Calculated properties

Task: estimate the r2SCAN meta-GGA result for TbBS3 [Pna2_1] (remark: 4f levels left out).
Answer: energy above the convex hull 15 meV per atom and D_calc 4.58 g/cm3

In experiments on VOBr (Pmmn), the density is 4.53 g/cm³ (X-ray density).
Task: estimate the r2SCAN+U+rVV10 result for VOBr [Pmmn].
Answer: energy above the convex hull 0.0 meV per atom and D_calc 4.51 g/cm3

Task: estimate the r2SCAN meta-GGA result for NbSrF7 [P2_1/m].
Answer: energy above the convex hull 0.0 meV per atom, cohesive energy 5.33 eV atom⁻¹ and D_calc 4.42 g/cm3

Q: What does r2SCAN+U give for Sr4MnF10 [I4/m]?
A: The energy above the convex hull is 35 meV per atom and the D_calc is 4.34 g/cm3.